According to LAK on r2SCAN geometries, a Ga atom (bonded to 4 O at 1.81 to 1.99 Å) in amorphous InGaZnO4 of low density (5.24 g/cm³) (defect-free, quenched sample 6) (remark: such values missed their lab check; a learned potential made the glass) has a ⁷¹Ga NMR quadrupolar coupling parameter C_Q of 24.8 MHz.